Calculated properties

rev-vdW-DF2 predicts that 1T-PtSe2 (P-3m1) (+0.5% biaxial strain in the (0001) plane) has a mean density of states in a window of roughly ±0.2 eV centred on E_F of 0.248 states/eV per atom, a Fermi-surface average of v_F of 4.443 10⁵ m/s, a ΔE vs. the undeformed cell of 0.561 meV per atom and an average in-plane normal stress (+ tensile, − compressive) of 0.872 GPa.